{"compound": "C14H14Cl2N2O4Pt", "space_group": "C2/c", "system": "at 1.5 GPa", "method": "HSE06+D3", "maximum first-shell bond length around nitrogen [Å]": 1.340, "volume change [%]": -8.268}
{"compound": "orthorhombic AgCNSe", "space_group": "Pnnm, orthorhombic", "system": "+2.4% (010) biaxial strain", "method": "r²SCAN", "maximum first-shell bond length around nitrogen [Å]": 1.169, "perpendicular strain ε⊥ along the (010) normal [%]": -1.398}
{"compound": "triclinic C14H22Cl2Cu2N4O2", "space_group": "P-1, triclinic", "system": "at 4 GPa", "method": "r²SCAN+D3(BJ)", "maximum first-shell bond length around nitrogen [Å]": 1.441, "volume change [%]": -15.42}
{"compound": "triclinic C38H40Cl6N6O2S2", "space_group": "P-1, triclinic", "system": "at 2 GPa", "method": "rVV10", "maximum first-shell bond length around nitrogen [Å]": 1.465, "volume change [%]": -10.05}
{"compound": "Zn3CdGa2N2O4", "space_group": "P1", "method": "r²SCAN", "maximum first-shell bond length around nitrogen [Å]": 2.176}
{"compound": "orthorhombic C7H13Cl2N", "space_group": "P212121, orthorhombic", "system": "at 2 GPa", "method": "r²SCAN+D3(BJ)", "maximum first-shell bond length around nitrogen [Å]": 1.059, "volume change [%]": -10.64}
{"compound": "AlGa2N3", "space_group": "Cmc21", "system": "-3% uniaxial strain along [001]", "method": "GGA-PBEsol", "maximum first-shell bond length around nitrogen [Å]": 1.944, "mean transverse strain ε_trans [%]": 0.657}
{"compound": "triclinic C18H4I4N4S4", "space_group": "P-1, triclinic", "system": "at 2 GPa", "method": "r²SCAN+rVV10", "maximum first-shell bond length around nitrogen [Å]": 1.364, "volume change [%]": -10.44}
{"compound": "triclinic C8H20Cu2I2N4S4", "space_group": "P-1, triclinic", "system": "-0.75% (010) biaxial strain", "method": "HSE06+D3", "maximum first-shell bond length around nitrogen [Å]": 1.017}
{"compound": "orthorhombic zirconium nitride Zr4N3", "space_group": "Cmmm, orthorhombic", "system": "-2.4% (001) biaxial strain", "method": "r²SCAN", "maximum first-shell bond length around nitrogen [Å]": 2.294, "perpendicular strain ε⊥ along the (001) normal [%]": 1.852}
{"compound": "orthorhombic hafnium titanium chromium nitride Hf2TiCrN4", "space_group": "Pmm2, orthorhombic", "system": "+1.6% (100) biaxial strain", "method": "GGA-PBEsol", "maximum first-shell bond length around nitrogen [Å]": 2.257, "perpendicular strain ε⊥ along the (100) normal [%]": -0.931}
{"compound": "Hf3Zr2N4", "space_group": "C2/m", "system": "-2.4% biaxial strain in the (001) plane", "method": "r²SCAN", "maximum first-shell bond length around nitrogen [Å]": 2.423, "perpendicular strain ε⊥ along the (001) normal [%]": 1.885}
{"compound": "In5N2Sb3", "space_group": "Imm2", "system": "+1.6% uniaxial strain along [010]", "method": "r²SCAN", "maximum first-shell bond length around nitrogen [Å]": 2.261, "mean transverse strain ε_trans [%]": -0.594}
{"compound": "monoclinic C4H3Cl2NS", "space_group": "P21/c, monoclinic", "system": "at 1.5 GPa", "method": "r²SCAN+D3(BJ)", "maximum first-shell bond length around nitrogen [Å]": 1.367, "volume change [%]": -9.458}
{"compound": "orthorhombic N", "space_group": "Cmcm, orthorhombic", "system": "at 3 GPa", "method": "HSE06+D3", "maximum first-shell bond length around nitrogen [Å]": 1.101, "volume change [%]": -26.31}
{"compound": "triclinic C7H9NO2S", "space_group": "P1, triclinic", "system": "at 2 GPa", "method": "r²SCAN+D3(BJ)", "maximum first-shell bond length around nitrogen [Å]": 1.020, "volume change [%]": -9.887}
{"compound": "monoclinic magnesium tantalum nitride Mg2TaN3", "space_group": "C2/c, monoclinic", "system": "+1.5% uniaxial strain parallel to [010]", "method": "HSE", "maximum first-shell bond length around nitrogen [Å]": 2.224, "mean transverse strain ε_trans [%]": -0.507}
{"compound": "orthorhombic Ca3YNP2", "space_group": "Immm, orthorhombic", "system": "-1.5% uniaxial strain parallel to [001]", "method": "r²SCAN", "maximum first-shell bond length around nitrogen [Å]": 2.515, "mean transverse strain ε_trans [%]": 0.259}
{"compound": "monoclinic mercury nitride HgN6", "space_group": "P21/c, monoclinic", "system": "-1.5% (100) biaxial strain", "method": "rev-vdW-DF2", "maximum first-shell bond length around nitrogen [Å]": 1.230, "perpendicular strain ε⊥ along the (100) normal [%]": 1.223}
{"compound": "orthorhombic magnesium molybdenum tungsten nitride Mg4Mo3WN8", "space_group": "Imm2, orthorhombic", "system": "-1% (001) biaxial strain", "method": "r²SCAN", "maximum first-shell bond length around nitrogen [Å]": 2.145, "perpendicular strain ε⊥ along the (001) normal [%]": 0.456}
{"compound": "monoclinic scandium aluminum gallium nitride Sc2AlGaN4", "space_group": "Pm, monoclinic", "system": "at 5 GPa", "method": "GGA-PBEsol", "maximum first-shell bond length around nitrogen [Å]": 2.205, "volume change [%]": -6.479}
{"compound": "orthorhombic V3WCN2", "space_group": "Imm2, orthorhombic", "system": "-2.4% (010) biaxial strain", "method": "r²SCAN", "maximum first-shell bond length around nitrogen [Å]": 2.091, "perpendicular strain ε⊥ along the (010) normal [%]": 0.907}
{"compound": "RhN2", "space_group": "Pnnm", "system": "+1.6% uniaxial strain along [010]", "method": "r²SCAN", "maximum first-shell bond length around nitrogen [Å]": 1.304, "mean transverse strain ε_trans [%]": -0.228}
{"compound": "orthorhombic NbW2CN2", "space_group": "Amm2, orthorhombic", "system": "-1% uniaxial strain parallel to [100]", "method": "r²SCAN", "maximum first-shell bond length around nitrogen [Å]": 2.227, "mean transverse strain ε_trans [%]": 0.212}